Ge (100) covered by TmOI (001) by r²SCAN+rVV10 → work of separation 0.339 J/m², shortest nearest-neighbour distance across the interface 3.85 Å, interface dipole -0.134 eV
AlGaN2 (100) [wurtzite (11-20)] covered by RhTe (10-10), fit 2 by r²SCAN+rVV10 (remark: this method failed a lab check: work of separation) → work of separation 0.829 J/m²
Zr3GeO8 (101) covered by AuSn4 (110) by r²SCAN+rVV10 (remark: this method failed a lab check: work of separation) → work of separation 0.824 J/m²
BaB2Se6 (001) covered by Sb2Se3 (100) by r²SCAN+rVV10 → work of separation 0.212 J/m², shortest nearest-neighbour distance across the interface 3.48 Å, interface dipole -0.0167 eV
CaO (100) covered by BaSiF6 (10-10), fit 2 by r²SCAN+rVV10 → work of separation 0.421 J/m², shortest nearest-neighbour distance across the interface 2.54 Å, interface dipole 0.769 eV
SrAl4O7 (100) covered by Re (10-10) by r²SCAN+rVV10 (remark: this method failed a lab check: work of separation) → work of separation 1.50 J/m²
hexagonal BN (0001) covered by Na2S (111) by r²SCAN+rVV10 → work of separation 0.254 J/m², shortest nearest-neighbour distance across the interface 2.91 Å, interface dipole -0.0873 eV
PtS (101) covered by Ca2ZnN2 (001) by r²SCAN+rVV10 → work of separation 1.22 J/m², shortest nearest-neighbour distance across the interface 2.29 Å, interface dipole -3.03 eV